Calculated properties

Compound	Symmetry	Case	measured	Method	Remark	CBM effective mass [m_0]
PbCdSSe	R3m	under biaxial strain of +3% in the (0001) plane	-	rev-vdW-DF2	doubtful	0.15
MoSeTe	P-6m2	+1.5% biaxial strain in the (0001) plane	-	rev-vdW-DF2	doubtful: the gap is so narrow that the bands may be inverted	0.70
ordered Ga0.5Al0.5P0.5Sb0.5	Pmm2	-	-	PBE	doubtful: the gap is so narrow that the bands may be inverted	0.15
ordered Sn0.5Si0.5O2	C2	-0.75% axial strain in the [010] direction	-	PBEsol	-	0.64
MgAlSe2I	P2/m	-	-	PBE+D3(BJ)	-	0.17
ordered PbS0.25Se0.25Te0.5	C2/m	uniaxially strained by +1.5% along [100], zero transverse strain	-	LDA	doubtful: the gap is so narrow that the bands may be inverted	0.12
Sr2BiNbO6	I4/m	at 2.5 GPa	-	LDA	-	0.55
olivine-type LiCdPO4	-	-1.5% axial strain in the [100] direction	-	PBEsol	-	0.44
ZrGeO4	R-3m	-	-	PBEsol	-	0.80
ordered InGa0.5Al0.5O3	P-6m2	-	-	vdW-DF-C09	-	0.21
Y3Au3Sb4	I-43d	under biaxial strain of +1.2% in the (001) plane	-	r2SCAN	-	0.27
Li2HfWO6	P4/m	-	-	AM05	doubtful	0.65
Sb2AsPO10	C2	uniaxially strained by -2.25% along [001], zero transverse strain	-	revPBE+D3(BJ)	-	0.56
WMoO4	Cm	at 4 GPa	-	LDA	doubtful	0.64
KSrLaWO6	F-43m	-	-	PBE	doubtful	0.71
HScO2	Pa-3	-	-	PBEsol	doubtful	1.29
YGa2AlN4	Pm	-	-	PBEsol	-	0.19
MgZrO3	Cm	-3.6% biaxial strain in the (001) plane, other dimensions held	-	GLLB-SC	doubtful	1.62
TlSbO3	R-3	-	-	r2SCAN+rVV10	doubtful	0.77
ordered Mg0.5Cd0.5Al2O4	F-43m	-	-	PBEsol	-	0.34
ordered Cd0.25Hg0.25Zn0.5S	P3m1	-	-	PBE	-	0.12
Cd6S5Se	P3m1	-	-	PBE+rVV10L	-	0.10
CdIn2Se4	I-4	lattice fixed to that of ZnIn2Se4	unstrained CdIn2Se4 (phase not stated): electron mass 0.15 m_e (approximate, nearly independent of composition across the CdIn2Se4-CdIn2Te4 alloys, thermoelectric power)	PBEsol	-	0.08
ordered SnS1.5Se0.5	Ima2	under biaxial strain of -1% in the (001) plane	-	PBE+D3	-	0.36
Cs2SeBr3I3	R3m	-	-	PBE	doubtful	0.32
PbCd6S7	R3m	-	-	LDA	-	0.18
LuInGa2O6	P-3m1	-	-	r2SCAN	-	0.29
ZrTiO4	Cmmm	-	-	vdW-DF-C09	doubtful	0.89
GaAl2N3	P3m1	+1% axial strain in the [0001] direction	-	PBE+D3	-	0.25
Al3AsSb2	Cc	-	-	PBE	doubtful	0.34
Sb2Se2Te	-	sheet, -0.8% biaxial strain in its plane	-	LDA	-	0.11
K2SrSnCl6	P4/mmm	-	-	PBE+SOC	-	0.27